First-principles data

formula & case & theory & remark & result \\
\hline
amorphous HfO$_{2}$ with 6.7×10¹⁴ OH/cm² & reaction C3H9OSi* + H2O → C3H10OSi + OH* at a full inhibitor layer of hexamethyldisilazane (bound by SiMe3(NHSiMe3) + H* → SiC3H9* + SiC3H11N; 2.5 per nm²), 1.19 nm² surface unit cell, gas-phase pressure of 10 Pa & transition-state theory on r²SCAN+rVV10 & this method missed its lab check on layers' densities and losses; one patch of a glass that a learned potential made & Arrhenius E$_{a}$ of the reaction from the adsorbed state at 250 °C 0.97 eV; log10 A (s⁻¹), reaction from the adsorbed state, 250 °C 12.4; decadic logarithm of the rate coefficient in s⁻¹ for reaction out of the adsorbed state at 250 °C 3.0; log10 of the backward rate constant (s⁻¹) at 250 °C 9.6; E$_{A}$ (Arrhenius) for volatile product desorption at 250 °C 0.55 eV; lg(A/s⁻¹), desorption of the gaseous product, T = 250 °C 17.2 \\
H$_{2}$S adsorbed at the bare (110) facet of GaAs & associative (non-dissociative) adsorption at 0.74 nm⁻² & HSE06-D3//r²SCAN+rVV10 & the same calculation in r2SCAN+rVV10 missed its lab check & E$_{ads}$ (negative for stable adsorption) -0.96 eV \\
elementary step Mo(PF$_{3}$)$_{4}$* + * → Mo(PF$_{3}$)$_{3}$* + PF$_{3}$* on tetragonal MoSi$_{2}$(112) with Si termination & - & RPBE//rev-vdW-DF2 & the surface itself rearranges & activation energy from the adsorbed reactant 0.23 eV \\
reaction Ti(N(CH3)2)2Cl2* → Ti(N(CH3)2)Cl2* + N(CH3)2* on Si-terminated C54-TiSi2(111) & - & RPBE//rev-vdW-DF2 & this method puts whole depositions too far uphill & ΔE$_{r}$ (each adsorbed species calculated separately) -0.15 eV \\